When the bond scission CH3OH(a) → CH2OH(a) + H(a) on Mo(321) with an ethylbenzene adlayer of 1.2 molecules/nm² (1.67 nm² cell, PhEt: ethylbenzene) is calculated with optB88-vdW//rev-vdW-DF2 (remark: the same calculation in rev-vdW-DF2 missed its lab check on clean surfaces' barriers; the clean surface's cell may differ in width), the energy of the transition state less that on the clean surface, both relative to the gas is 0.06 eV.